Computed values

DFT-LDA predicts that Co3Ir [Pm-3m] (remark: doubtful: it includes the strain energy of another functional's geometry) has a mixing enthalpy (reference states: Ir and Co, both in space group Fm-3m) of 25.93 meV/atom.